{"formula": "AlBa₂F₇", "sg": "#15", "xc": "DFT-r2SCAN", "hole effective mass along the c axis [m_0]": 14, "m_h* normal to the bc plane [m_0]": 23, "b-axis hole mass m_h,b [m_0]": 30}
{"formula": "GdCuOTe", "sg": "P4/nmm", "xc": "DFT-r2SCAN", "effective hole mass parallel to the ab plane [m_0]": 0.39, "hole effective mass along the c axis [m_0]": 2.2}
{"formula": "GaBiGeO₅", "sg": "#15", "xc": "DFT-r2SCAN", "b-axis hole mass m_h,b [m_0]": 1.1, "hole eff. mass (20° from bc-plane normal) [m_0]": 1.2, "hole effective mass at 20° from the c axis [m_0]": 8.3}
{"formula": "C₁₈H₃₄N₄O₁₀U", "sg": "#2", "xc": "r2SCAN+rVV10", "hole effective mass at 11° from [101̄] [m_0]": 3.7, "hole effective mass at 25° from [111] [m_0]": 5.2, "hole effective mass at 15° from [11̄0] [m_0]": 17}
{"formula": "Fe₃LaCa₂O₈", "sg": "#26", "xc": "r2SCAN+U", "hole effective mass along the c axis [m_0]": 0.53, "b-axis hole mass m_h,b [m_0]": 0.79}
{"formula": "(N2H5)(H2PO4)", "sg": "P212121", "xc": "r2SCAN+rVV10", "b-axis hole mass m_h,b [m_0]": 7.9, "hole effective mass along [100] [m_0]": 13, "hole effective mass along the c axis [m_0]": 34}
{"formula": "C₃H₂N₂O₃", "sg": "#14", "xc": "r2SCAN+rVV10", "hole eff. mass (5° from ab-plane normal) [m_0]": 1.1, "valence-band hole effective mass at an angle of 5° to a [m_0]": 4.2, "b-axis hole mass m_h,b [m_0]": 37}
{"formula": "C₁₀H₂₆O₆P₂Sn", "sg": "#2", "xc": "r2SCAN+rVV10", "hole eff. mass (25° from bc-plane normal) [m_0]": 2.0, "hole effective mass at 5° from [110] [m_0]": 8.3}
{"formula": "NaLi2PuCl8", "sg": "P-1", "xc": "r2SCAN+rVV10", "m_h* (7° from b) [m_0]": 4.3, "hole effective mass at 16° from [11̄1] [m_0]": 42, "hole effective mass at 19° from [101̄] [m_0]": 46}
{"formula": "AuRb₂O₂", "sg": "#139", "xc": "r2SCAN+rVV10", "effective hole mass parallel to the ab plane [m_0]": 8.1}
{"formula": "VNb₂Ba₃O₉", "sg": "#164", "xc": "r2SCAN+U", "effective hole mass parallel to the ab plane [m_0]": 1.5, "hole effective mass along the c axis [m_0]": 25}
{"formula": "Na3TbEr2Te6", "sg": "C2/m", "xc": "r2SCAN+rVV10", "b-axis hole mass m_h,b [m_0]": 0.36, "hole effective mass along [100] [m_0]": 0.36, "effective mass of holes along c* [m_0]": 2.4}
{"formula": "Ni₅O₁₂As₂", "sg": "#5", "xc": "r2SCAN+U", "hole eff. mass (2° from ab-plane normal) [m_0]": 4.8, "valence-band hole effective mass at an angle of 2° to a [m_0]": 13, "b-axis hole mass m_h,b [m_0]": 14}
{"formula": "Mg₂K₂O₃", "sg": "#14", "xc": "DFT-r2SCAN", "hole eff. mass (9° from bc-plane normal) [m_0]": 3.5, "b-axis hole mass m_h,b [m_0]": 17, "hole effective mass at 9° from the c axis [m_0]": 18}
{"formula": "PaRb₅Se₅", "sg": "#12", "xc": "r2SCAN+rVV10", "b-axis hole mass m_h,b [m_0]": 3.6, "hole effective mass at 2° from the c axis [m_0]": 5.0, "hole eff. mass (2° from bc-plane normal) [m_0]": 14}
{"formula": "SrRb₂P₄O₁₂", "sg": "#82", "xc": "DFT-r2SCAN", "effective hole mass parallel to the ab plane [m_0]": 44, "hole effective mass along the c axis [m_0]": 14}
{"formula": "ReLi₆O₆", "sg": "#2", "xc": "DFT-r2SCAN", "hole eff. mass (21° from ab-plane normal) [m_0]": 2.8, "hole effective mass at 17° from [11̄1] [m_0]": 3.7, "hole eff. mass (24° from bc-plane normal) [m_0]": 6.4}
{"formula": "EuAlH5", "sg": "P212121", "xc": "DFT-r2SCAN", "b-axis hole mass m_h,b [m_0]": 3.5, "hole effective mass along [100] [m_0]": 5.5, "hole effective mass along the c axis [m_0]": 5.9}
{"formula": "CaAlF5", "sg": "Immm", "xc": "DFT-r2SCAN", "hole effective mass along [100] [m_0]": 3.7, "hole effective mass along the c axis [m_0]": 16, "b-axis hole mass m_h,b [m_0]": 39}
{"formula": "Cs2OsCl6", "sg": "I4/mmm", "xc": "r2SCAN+rVV10", "effective hole mass parallel to the ab plane [m_0]": 14, "hole effective mass along the c axis [m_0]": 6.1}
{"formula": "Bi₂BeK₄", "sg": "#166", "xc": "r2SCAN+rVV10", "effective hole mass parallel to the ab plane [m_0]": 2.9, "hole effective mass along the c axis [m_0]": 13}
{"formula": "TaBa₂N₃", "sg": "#15", "xc": "DFT-r2SCAN", "valence-band hole effective mass at an angle of 29° to a [m_0]": 1.9, "hole eff. mass (29° from ab-plane normal) [m_0]": 4.2, "b-axis hole mass m_h,b [m_0]": 5.9}
{"formula": "SrCdMnF6", "sg": "P42nm", "xc": "r2SCAN+U", "effective hole mass parallel to the ab plane [m_0]": 5.2, "hole effective mass along the c axis [m_0]": 45}
{"formula": "ordered K₁.₅Li₀.₅PuO₃", "sg": "#12", "xc": "DFT-r2SCAN", "valence-band hole effective mass at an angle of 7° to a [m_0]": 15}
{"formula": "KBrO₂F₂", "sg": "#63", "xc": "DFT-r2SCAN", "hole effective mass along the c axis [m_0]": 1.8, "b-axis hole mass m_h,b [m_0]": 28}
{"formula": "C₇H₂N₄O₄", "sg": "#14", "xc": "r2SCAN+rVV10", "hole effective mass at 3° from the c axis [m_0]": 2.9, "b-axis hole mass m_h,b [m_0]": 3.2, "hole eff. mass (3° from bc-plane normal) [m_0]": 17}
{"formula": "Y₂TmCs₃S₆", "sg": "#12", "xc": "r2SCAN+rVV10", "b-axis hole mass m_h,b [m_0]": 0.73, "hole effective mass along [100] [m_0]": 0.73, "effective mass of holes along c* [m_0]": 4.8}
{"formula": "MnCuNaTe₂", "sg": "#156", "xc": "r2SCAN+rVV10", "effective hole mass parallel to the ab plane [m_0]": 0.41, "hole effective mass along the c axis [m_0]": 5.3}
{"formula": "FeRaAtO₆", "sg": "#149", "xc": "r2SCAN+U", "effective hole mass parallel to the ab plane [m_0]": 7.9, "hole effective mass along the c axis [m_0]": 10}
{"formula": "RuSrO₃", "sg": "#186", "xc": "DFT-r2SCAN", "effective hole mass parallel to the ab plane [m_0]": 4.2, "hole effective mass along the c axis [m_0]": 1.2}
{"formula": "VCoBr₆", "sg": "#12", "xc": "r2SCAN+U+rVV10", "hole eff. mass (17° from bc-plane normal) [m_0]": 1.9, "b-axis hole mass m_h,b [m_0]": 2.0, "hole effective mass at 17° from the c axis [m_0]": 2.7}
{"formula": "NiMnF6", "sg": "R-3", "xc": "r2SCAN+U", "effective hole mass parallel to the ab plane [m_0]": 12, "hole effective mass along the c axis [m_0]": 8.6}